| compound | case | theory | remark | activation energy of permeability (peak of the lowest-barrier path across the glass, gas-phase reference) [eV] | diffusion barrier (highest point on the lowest-barrier path through the glass, relative to the lowest-energy site) [eV] |
|---|---|---|---|---|---|
| organosilicate glass (SiCOH) with two methyl groups to three Si (modelled as Si27C18O45H54) | one HF molecule, at one cell's bottleneck, centred 1.93 Å from the nearest atom of the undisturbed glass, closest contact H to H 2.10 Å | r²SCAN on r²SCAN+rVV10 geometries | not checked against measurements; the glass is a bond-switching model; the gas only turns or shifts at the saddle | -0.11 | 0.29 |